First-principles data

With HISS, we obtain for a neutral Va(C) center (site 2 of 2) in HfWC (space group P31m) (cell size N_atoms = 27) an average DOS within approximately ±0.4 eV of the Fermi level of 0.358 states/eV per atom.

With HSE06, we obtain for a Cl(S) center in Ti₂S₃ (space group R3̄) (on 1 of 18 sublattice sites) an average DOS within approximately ±0.4 eV of the Fermi level of 0.347 states/eV per atom.

With mBEEF, we obtain for CuInGaTe4 (space group P222) an average DOS within approximately ±0.4 eV of the Fermi level of 0.541 states/eV per atom.

With PBEsol, we obtain for a neutral Nᵢ center in CaNi₈ (space group I4/mmm) (cell size N_atoms = 27) an average DOS within approximately ±0.4 eV of the Fermi level of 1.517 states/eV per atom, a spin polarization around the Fermi energy of -39.20 %, a cell spin magnetic moment of 7.929 μB and a highest spin moment of any atom of 0.508 μB.

With HSE06, we obtain for a neutral Ag(Te) center (4-fold site) in V₄AgTe₈ (space group I4̄m2) (cell size N_atoms = 26) an average DOS within approximately ±0.4 eV of the Fermi level of 0.263 states/eV per atom, a spin polarization around the Fermi energy of 4.72 %, a cell spin magnetic moment of 14.41 μB and a highest spin moment of any atom of 2.153 μB.

Calculations on a neutral Cᵢ center in Zr₂NiAu₃Al₂ (space group P3m1) (cell size N_atoms = 32) with PBEsol yield an average DOS within approximately ±0.4 eV of the Fermi level of 0.415 states/eV per atom.

With HSE06, we obtain for a neutral Fᵢ center in Sc₄C₂F (space group R3̄m) (cell size N_atoms = 28) (remark: doubtful: the cells may differ in a second way, such as a distortion that only some of them made, so their differences needn't come from the stated change) an average DOS within approximately ±0.4 eV of the Fermi level of 0.295 states/eV per atom.

With optB86b-vdW, we obtain for Fe5AgGe2 (space group P-4m2) (middle pair) an average DOS within approximately ±0.4 eV of the Fermi level of 0.792 states/eV per atom, a spin polarization around the Fermi energy of -25.75 %, a cell spin magnetic moment of 21.31 μB and a highest spin moment of any atom of 2.520 μB.

Calculations on a Sn(As) center in Sc₁₀Sb₃As₃ (space group P6̄2m) (on 1 of 6 sublattice sites) with PBEsol yield an average DOS within approximately ±0.4 eV of the Fermi level of 0.799 states/eV per atom.

Calculations on a neutral Va(Si) center (14-fold site) in Ti₃TaGe₂Si₆ (space group C222) (cell size N_atoms = 24) with PBEsol yield an average DOS within approximately ±0.4 eV of the Fermi level of 0.454 states/eV per atom.

Calculations on a Zn(Pt) center in Ti₃Rh₂Pt₂ (space group C2/m) (on 1 of 8 sublattice sites) with PBEsol yield an average DOS within approximately ±0.4 eV of the Fermi level of 0.866 states/eV per atom.

With HSE06, we obtain for Ba₄Cu₃ (space group C2/m) an average DOS within approximately ±0.4 eV of the Fermi level of 0.702 states/eV per atom, a shear modulus (VRH average) of 8.40 GPa, a VRH Young's modulus of 21.20 GPa, a Voigt-Reuss-Hill Poisson ratio ν_VRH of 0.262, a polycrystalline P-wave velocity of 2.438 km s⁻¹ and an aggregate shear-wave velocity VS of 1.385 km s⁻¹.

With HSE06, we obtain for Y2Mg3Ge2 (space group P-1) an average DOS within approximately ±0.4 eV of the Fermi level of 0.410 states/eV per atom.

With r²SCAN+rVV10, we obtain for a W(Ti) center (next to 4 Ru and 4 Ti) in Ti₃Ru (space group Fm3̄m) (on 1 of 24 sublattice sites) an average DOS within approximately ±0.4 eV of the Fermi level of 0.860 states/eV per atom, a spin polarization around the Fermi energy of -9.89 %, a cell spin magnetic moment of 21.75 μB and a highest spin moment of any atom of 1.367 μB.

With PBEsol, we obtain for a neutral Va(Al) center (12-fold site) in YAg₄Al₈ (space group C2/m) (cell size N_atoms = 26) an average DOS within approximately ±0.4 eV of the Fermi level of 0.281 states/eV per atom.

With vdW-DF3-opt1, we obtain for CaLa₂Pd (space group Pnma) an average DOS within approximately ±0.4 eV of the Fermi level of 1.134 states/eV per atom.

Calculations on Mg₂RhAl₄Ge₂ (space group C2/m) with PBEsol yield an average DOS within approximately ±0.4 eV of the Fermi level of 0.260 states/eV per atom.

With r²SCAN+SOC, we obtain for Ca₃PdZn₈ (space group C2/m) an average DOS within approximately ±0.4 eV of the Fermi level of 0.396 states/eV per atom.

Calculations on Ba2PdAu3Ga4 (space group P-4m2) with HSE06 yield an average DOS within approximately ±0.4 eV of the Fermi level of 0.439 states/eV per atom.

Calculations on a neutral Va(In) center in Au₃Ag₂In (space group P6̄m2) (cell size N_atoms = 24) with MS-PBEl (remark: doubtful) yield an average DOS within approximately ±0.4 eV of the Fermi level of 0.341 states/eV per atom.

Calculations on a neutral Va(Ge) center in BaPd₂Ge (space group P6₃/mmc) (cell size N_atoms = 32) with LDA yield an average DOS within approximately ±0.4 eV of the Fermi level of 0.548 states/eV per atom.

Calculations on a Co(Ga) center in D019 Mn₃Ga (space group P6₃/mmc) (on 1 of 6 sublattice sites) with r²SCAN+rVV10 (remark: not the ground state) yield an average DOS within approximately ±0.4 eV of the Fermi level of 0.673 states/eV per atom, a spin polarization around the Fermi energy of -46.59 %, a cell spin magnetic moment of 67.22 μB and a highest spin moment of any atom of 3.783 μB.

Calculations on a B(C) center (site 1 of 3) in Si₄C₃Ge (space group Pmn2₁) (on 1 of 12 sublattice sites) with HSE06 yield an average DOS within approximately ±0.4 eV of the Fermi level of 0.060 states/eV per atom.

Calculations on a neutral Hᵢ center in Mg₃Zn₈Sn (space group P3m1) (cell size N_atoms = 36) with LDA yield an average DOS within approximately ±0.4 eV of the Fermi level of 0.271 states/eV per atom.

With HISS, we obtain for Sr₂CaAu₂ (space group P4/mbm) an average DOS within approximately ±0.4 eV of the Fermi level of 0.483 states/eV per atom.

With LDA, we obtain for a neutral Ir-on-Zn antisite (site 3 of 4) in IrCuZn6 (space group Pmm2) (32-atom cell) an average DOS within approximately ±0.4 eV of the Fermi level of 0.339 states/eV per atom.

With HISS, we obtain for a neutral Va(Zr) center in Zr₃MnAl₃Si₂ (space group P6̄2m) (cell size N_atoms = 27) an average DOS within approximately ±0.4 eV of the Fermi level of 0.364 states/eV per atom, a spin polarization around the Fermi energy of -5.65 %, a cell spin magnetic moment of 7.362 μB and a highest spin moment of any atom of 3.773 μB.

Calculations on Ti₅Sb₃ (space group I4/mcm) with PBEsol yield an average DOS within approximately ±0.4 eV of the Fermi level of 1.000 states/eV per atom.

With r2SCAN, we obtain for a Ca(La) center in La₄Sn₃ (space group I4̄3d) (6.25% Ca substitution) (remark: doubtful) an average DOS within approximately ±0.4 eV of the Fermi level of 0.537 states/eV per atom.

With PBEsol, we obtain for CeGa2 (space group P6/mmm) an average DOS within approximately ±0.4 eV of the Fermi level of 3.211 states/eV per atom, a spin polarization around the Fermi energy of 42.56 % and a highest spin moment of any atom of 0.490 μB.

With HSEsol, we obtain for a neutral Nᵢ center in La₂Au₄Ga₃Si (space group P4̄m2) (cell size N_atoms = 30) an average DOS within approximately ±0.4 eV of the Fermi level of 0.365 states/eV per atom.

Calculations on Y₆As₂Sb₃Bi (space group P1̄) with BEEF-vdW yield an average DOS within approximately ±0.4 eV of the Fermi level of 0.153 states/eV per atom.